{"formula": "AlCuSeTe", "sg": "Cc, monoclinic", "xc": "AMSET without the carriers' screening of phonons (r²SCAN's bands fitted to HSE06's, with spin-orbit coupling)", "polar optical phonon (POP) fraction of intrinsic hole scattering at 600 K [%]": 97, "AMSET peak σS² along the most favorable axis divided by σS² along the least favorable axis at equal p-type doping and 600 K": 1.5, "maximum p-type power factor along the best axis at 600 K from AMSET [μW/(cm K²)]": 19.2, "AMSET-predicted p-type electrical conductivity at a carrier density of 10¹⁹ cm⁻³ and T = 600 K [S/cm]": 39, "hole drift mobility μ computed using AMSET at a carrier density of 10¹⁹ cm⁻³ and 600 K [cm² V⁻¹ s⁻¹]": 24}
{"formula": "NiSi2", "sg": "Fm-3m", "xc": "r²SCAN", "square root of the Fermi-surface average of v_F² [10⁵ m/s]": 7.34, "plasma frequency ω_p along a [eV]": 5.46, "b-axis plasma frequency [eV]": 5.46, "plasma frequency along the c axis [eV]": 5.46}
{"formula": "inverse spinel O₄SnZn₂", "sg": "Imma, orthorhombic", "xc": "r²SCAN", "net spin moment [Bohr magnetons per atom]": 0.00}
{"formula": "TlCaPO₄·6H₂O", "sg": "Pmn2₁, orthorhombic", "xc": "r²SCAN+rVV10", "V/N [Å3/atom]": 10.0}
{"formula": "MnRh₃ (221) surface", "sg": "Pm3̄m, cubic", "xc": "r²SCAN", "specific surface energy [J/m^2]": 2.24}
{"formula": "Ho₂MgO₆Ti", "sg": "P2₁/c, monoclinic", "case": "temperature: 300, mass of: Ho, mass: 24.3", "xc": "Boltzmann equation in r²SCAN, with Ho's mass set to 24.3", "share of κ_lat due to interband phonon tunnelling at room temperature (r2SCAN, Boltzmann equation, mass substitution on one element) [%]": 13.78, "four-phonon contribution to the total scattering rate of heat-carrying phonons at room temperature with one element's mass modified (BTE, r2SCAN) [%]": 9.0, "phonon mean free path at 50% cumulative lattice thermal conductivity at room temperature (BTE, r2SCAN, one element's mass changed) [nm]": 29.2, "lattice thermal conductivity along the a axis at room temperature from the Boltzmann transport equation in r2SCAN with the atomic mass of one element changed [W/(m K)]": 7.03, "b-axis lattice thermal conductivity at room temperature (BTE, r2SCAN) with the atomic mass of one element changed [W/(m K)]": 6.85, "κ_L along c at room temperature (r2SCAN BTE, mass of one atomic species changed) [W/(m K)]": 6.81}
{"formula": "Ga₉La₃Mg₂", "sg": "Immm, orthorhombic", "xc": "r²SCAN, with independent particles", "imaginary refractive index k of the film at 248 nm": 2.70, "real part of the film's complex refractive index at 248 nm": 1.24}
{"formula": "Ag2CuCoO4", "sg": "P2/m", "case": "(11-1) surface", "xc": "r²SCAN", "valence band maximum below the vacuum level [eV]": 5.35}
{"formula": "Ho2S3", "sg": "R-3c", "xc": "r²SCAN+rVV10", "formation enthalpy [eV per atom]": -2.40}
{"formula": "AlCuSe₄Si", "sg": "I4̄, tetragonal", "xc": "HSE06", "calculated minimum direct energy gap [eV]": 3.16}
{"formula": "Zn4Ta2O9", "sg": "P-3c1", "xc": "HSE06", "HSE06 lattice thermal conductivity in the a direction at room temperature from the phonon BTE [W/(m K)]": 2.67, "κ_L along b at room temperature (BTE, HSE06) [W/(m K)]": 2.67, "lattice thermal conductivity along the c axis at room temperature (BTE, HSE06) [W/(m K)]": 3.03, "phonon MFP at 50% of cumulative κ_L at room temperature from the HSE06 Boltzmann transport equation [nm]": 22.5, "mean phonon thermal conductivity κ_ph at room temperature for isotopically pure material (Boltzmann transport, HSE06) [W/(m K)]": 2.83, "HSE06-BTE ratio of four-phonon to total scattering for heat-conducting modes at room temperature [%]": 16.0}
{"formula": "Ba₆Ga₂O₁₀", "sg": "I4/m, tetragonal", "xc": "HSE06", "calculated minimum direct energy gap [eV]": 4.30}
{"formula": "Ca₂O₇Ta₂ (111) surface", "sg": "Fd3̄m, cubic", "xc": "r²SCAN", "specific surface energy [J/m^2]": 1.55}
{"formula": "CeMgAu", "sg": "P-62m", "xc": "r²SCAN", "remark": "the magnetic order is undecided", "net spin moment [Bohr magnetons per atom]": 0.43}
{"formula": "AgAsO₃", "sg": "R3̄, rhombohedral", "xc": "HSE06 with spin-orbit coupling where it matters, averaged at 300 K, over all directions", "average effective mass of holes with the HSE06 hybrid functional [m_e]": 1.68}
{"formula": "SrZnB2O5", "sg": "C2/c", "xc": "r²SCANh", "formation enthalpy [eV per atom]": -2.62}
{"formula": "NaO₁₄Sb₂Sm₃Ti₂", "sg": "P2/c, monoclinic", "xc": "HSE06", "remark": "4f levels left out", "calculated band gap E_g [eV]": 4.05}
{"formula": "CdCu₂Se₂SiTe₂", "sg": "Fmm2, orthorhombic", "xc": "r²SCAN+rVV10", "B_0 [GPa]": 62}
{"formula": "B₇Mg", "sg": "Imma, orthorhombic", "xc": "r²SCAN", "net spin moment [Bohr magnetons per atom]": 0.00}
{"formula": "Cu₄NaSb₂ (0001) surface", "sg": "R3̄m, rhombohedral", "xc": "r²SCAN+rVV10", "vacuum work function [eV]": 2.07}
{"formula": "AlAsSeZn", "sg": "R3m, rhombohedral", "xc": "r²SCAN", "formation enthalpy [eV per atom]": -0.74}
{"formula": "CdMg₂S₂Te", "sg": "Cmc2₁, orthorhombic", "xc": "r²SCAN+rVV10", "B_0 [GPa]": 53}
{"formula": "AlAsSZn", "sg": "R3m, rhombohedral", "xc": "AMSET without the carriers' screening of phonons (r²SCAN's bands fitted to HSE06's, with spin-orbit coupling)", "electron mobility at 900 K (AMSET) [cm² V⁻¹ s⁻¹]": 63, "AMSET-calculated power factor (PF) at 900 K, maximised over electron concentration [μW/(cm K²)]": 15.4, "S (AMSET, n_e = 10¹⁹ cm⁻³, T = 900 K) [uV/K]": -256, "maximum n-type thermoelectric figure of merit at 900 K for an assumed κ_L": 0.45, "electron drift mobility along the second-best axis at T = 900 K from AMSET [cm² V⁻¹ s⁻¹]": 63, "intrinsic electron–polar-phonon scattering rate at 900 K [per ps]": 111.9}
{"formula": "BNTi₂", "sg": "Cmcm, orthorhombic", "xc": "phonons alone in r²SCAN, at 300 K", "r2SCAN electron mean free path at room temperature, including any spin-orbit correction [nm]": 6.5, "resistivity due to phonon scattering at room temperature, calculated with the r2SCAN functional and any correction for spin-orbit interaction [micro-ohm cm]": 28.42}
{"formula": "CdMg₂Se₃", "sg": "Cmc2₁, orthorhombic", "case": "temperature: 300", "xc": "r²SCAN+rVV10", "largest eigenvalue of κ_lat (r2SCAN, phonon BTE, T = 300 K) [W/(m K)]": 5.89, "isotope-pure κ_ph at room temperature, averaged over directions (BTE, r2SCAN) [W/(m K)]": 5.40, "proportion of heat-carrying phonon scattering due to four-phonon interactions in an r2SCAN BTE calculation at room temperature [%]": 18.0, "phonon MFP at 50% of cumulative κ_L at room temperature from the Boltzmann transport equation with r2SCAN [nm]": 101.5, "BTE-calculated LTC along the a axis at room temperature using r2SCAN [W/(m K)]": 4.75, "κ_L along b at room temperature (r2SCAN, phonon BTE) [W/(m K)]": 5.05}
{"formula": "CuLi₅O₈P₂", "sg": "Pm, monoclinic", "xc": "HSE06", "formation enthalpy [eV per atom]": -2.30}
{"formula": "Ag2CdGeSe4", "sg": "I-4", "xc": "HSE06", "V/N [Å3/atom]": 26.7}
{"formula": "Be₂CdSe₃", "sg": "Cc, monoclinic", "xc": "r²SCAN", "largest eigenvalue of κ_lat (r2SCAN, phonon BTE, T = 300 K) [W/(m K)]": 8.71}
{"formula": "CaSnZn", "sg": "P6₃mc, hexagonal", "xc": "r²SCAN", "B_0 [GPa]": 52}
{"formula": "Si₃Sr₂Zn₅", "sg": "P4mm, tetragonal", "xc": "r²SCAN", "smallest principal plasma frequency [eV]": 2.12, "max. eigenvalue of the ω_p tensor [eV]": 4.70, "plasma frequency ω_p along a [eV]": 4.70, "b-axis plasma frequency [eV]": 4.70, "plasma frequency along the c axis [eV]": 2.12, "square root of the Fermi-surface average of v_F² [10⁵ m/s]": 6.92}
{"formula": "F₅Li₂Sb", "sg": "Cm, monoclinic", "xc": "r²SCAN, without spin-orbit coupling, over all directions", "electron band mass [m_e]": 1.41}
{"formula": "CdCu₉K₂O₂₆V₆", "sg": "Pm, monoclinic", "xc": "r²SCAN+U", "remark": "the magnetic order is undecided", "maximum local magnetic moment [μ_B]": 0.73, "μ_0M_s [T]": 0.02, "energy of the lowest non-ferromagnetic order relative to the ferromagnetic state [meV per magnetic atom]": -8}